crystal & space group & functional & result \\
\hline
La4MgTi3O12 & P-1 & r²SCAN+U & mean Bader charge (La) 2.13 e; mean Bader charge (Mg) 1.75 e; mean Bader charge (Ti) 2.15 e; mean Bader charge (O) -1.39 e \\
Ag2RuO4 & Pnma & r2SCAN meta-GGA & mean Bader charge (Ag) 0.76 e; mean Bader charge (Ru) 2.12 e; mean Bader charge (O) -0.91 e \\
Zr4GeAs & P4/mcc & r2SCAN meta-GGA & mean Bader charge (Zr) 0.78 e; mean Bader charge (Ge) -1.61 e; mean Bader charge (As) -1.52 e \\
Tl4InCl5 & I4 & r²SCAN+rVV10 & mean Bader charge (Tl) 0.72 e; mean Bader charge (In) 0.75 e; mean Bader charge (Cl) -0.73 e \\